Calculations on a free-standing (001) film of 6 cation layers cut from tetragonal (P42/nmc) HfO2 (indexed on a 3.6 × 3.6 × 5.2 Å cell, with 2 × (O replaced by 2 F) on each face per 25 Å² cell) with PBEsol on r2SCAN+rVV10 geometries (remark: not checked against measurements; it may have no barrier to the lower form; only metastable) yield a surface energy γ (mean of both faces, relative to the crystal and free HF and H2O at 0 K) of -0.75 J m⁻², a total energy referenced to the monoclinic (P21/c) bulk crystal and isolated HF and H2O at T = 0 K of -64.0 meV per cation, a surface reaction energy for HF on the bare film, per O swapped for 2 F with H2O eliminated (negative if downhill) of -1.742 eV and an absolute vacuum-level difference between the two surfaces of 0.00 eV.

With PBEsol on r2SCAN+rVV10 geometries, we obtain for a free-standing (010) film of 6 cation layers cut from polar orthorhombic (Pca21) Hf0.5Zr0.5O2 (polar axis c, Hf and Zr in alternate planes, 1×2 cell, bare) (remark: not checked against measurements; it may have no barrier to the lower form; only metastable) a surface energy γ (mean of both faces) of 1.80 J m⁻², an E_rel (reference: bulk monoclinic P21/c) of 553.9 meV per cation and an absolute vacuum-level difference between the two surfaces of 0.00 eV.